Simulation summary

Formula, Case, Theory, Bader charge of the reacting Ga atom at the transition state [e], Bader charge of the reacting N atom at the transition state [e], Bader charge of the reacting H atom at the transition state [e], Bader charge of the reacting C atom at the transition state [e]
"biaxially strained GaN(10-10) (+3.0% in plane, otherwise clean)", "reaction CH3* + H* → CH4(g) (recombinative desorption) at two bonded surface atoms (Ga-CH3 and N-H), surface cell area 1.40 nm²", r2SCAN+rVV10, 1.64, -1.60, 0.34, -0.45